Compound  Symmetry  System  Functional  Remark  Result
Mn2Cl2BrI  Cm  Cu substituting for Mn (next to 3 Br and 3 Cl), 1 in 8  SOGGA  doubtful: it includes the strain energy of another functional's geometry  energy of substitution 1.4 eV
Cu2HfAs2  P-3m1  neutral He interstitial, 30-atom cell  DFT (r2SCAN)  -  largest atomic shift in the host crystal 0.077 Å